WO(C2H5)Cl3 adsorbed on W(110)
functional: RPBE//rev-vdW-DF2
remark: the same calculation in rev-vdW-DF2 missed its lab check; some starts fell apart, so it may be short-lived
formation energy (reference states: W(s), CH4(g), HCl(g), H2O(g), H2(g)): -1.28 eV

adsorbed Al(CH3CH(CH2)CH3)2 on the aluminum-terminated (100) surface of RuAl
functional: optB88-vdW//rev-vdW-DF2
remark: the same calculation in rev-vdW-DF2 missed its lab check
E_f [reference phases: Al(s), CH4(g), H2(g)]: 4.13 eV

near-interfacial V_O in an amorphous Al2O3/In3GaZn2O8 bilayer, both layers amorphous, layer: amorphous Al2O3, distance from interface 1: 2.0 Å, bonded atoms: 2 Al + 1 In, Fermi level: VBM of a-In3GaZn2O8, reference: O2 molecules
functional: HSE06
remark: one site in one model; a nearby site is lower; a lower state of another sort isn't counted; a lower structure may be missing; not checked against measurements
formation energy of the +2 charge state: -0.96 eV

N_O in amorphous In-Ga-Zn-O (In:Ga:Zn = 5:1:6), on O site, pre-defect bond distances to Ga/In/In = 1.84/2.06/2.16 Å, EC − EF = 0, w.r.t. ½N2 and ½O2
functional: DD-PBE0
remark: a learned potential made the glass; not checked against measurements, and a related check on crystals missed; a single hole may be bound too weakly; one site in one model
energy required to form the defect in charge state 0: 4.65 eV

Mo(CH3NCH2)(N(CH3)2)3 adsorbed on Mo(110) precovered with 14.3 Si per nm², 1.75 nm² of surface per periodic cell
functional: RPBE//rev-vdW-DF2
remark: the same calculation in rev-vdW-DF2 missed its lab check on clean surfaces; an adsorbed state may be short-lived
formation energy referenced to solid Mo and gas-phase CH4, NH3 and H2: 11.28 eV
adsorption energy relative to that on the clean surface (positive = destabilized): 1.36 eV

SiH2Cl on the Si-terminated tetragonal MoSi2(112) surface at an initial Mo coverage of 19.4 atoms/nm², 1.24 nm² of surface per periodic cell
functional: optB88-vdW//rev-vdW-DF2
remark: the same calculation in rev-vdW-DF2 missed its lab check on clean surfaces; an adsorbed state may be short-lived
reaction energy to form it from the gases SiH4, HCl and H2: -3.13 eV

HfC (Fm-3m), neutral C-site vacancy (VC)
functional: PBEsol on r2SCAN geometries
remark: not checked against measurements
formation energy referenced to diamond: 1.22 eV

ring fragment cyclo[CH(SiI2)CHCHCHCH] adsorbed on the Si-terminated Mo3Si(110) facet
functional: rev-vdW-DF2
remark: this method missed its lab check
formation energy with HI(g), SiH4(g), CH4(g) and H2(g) as reference species: 1.86 eV

Rh(CH3C(CH2)CH3)Cl2/RhAl(110) (Al/Rh-terminated)
functional: optB88-vdW//rev-vdW-DF2
remark: the same calculation in rev-vdW-DF2 missed its lab check; some starts fell apart, so it may be short-lived
formation energy referenced to solid Rh and gas-phase CH4, HCl and H2: 0.75 eV

N on O's site in amorphous In-Ga-Zn oxide (In:Ga:Zn = 2:3:1), at an O site originally bonded to Ga at 1.86 Å, Ga at 2.06 Å, In at 2.20 Å, In at 2.23 Å, Fermi level at the conduction band minimum, against ½N2 and ½O2
functional: HSE06
remark: a learned potential made the glass; not checked against measurements, and a related check on crystals missed; a single hole may be bound too weakly; one site in one model
energy required to form the defect in charge state 0: 4.84 eV

ring-C6 adsorbed on Al/Co-terminated CoAl(110), ring-C6: a ring of bare carbon atoms
functional: optB88-vdW//rev-vdW-DF2
remark: the same calculation in rev-vdW-DF2 missed its lab check
E_form using CH4 gas and H2 gas as references: 11.75 eV

CH3NCH adsorbed on the Si-terminated Mo5Si3(110) surface
functional: RPBE//rev-vdW-DF2
remark: the same calculation in rev-vdW-DF2 missed its lab check
reaction energy to form it from the gases CH4, NH3 and H2: 2.69 eV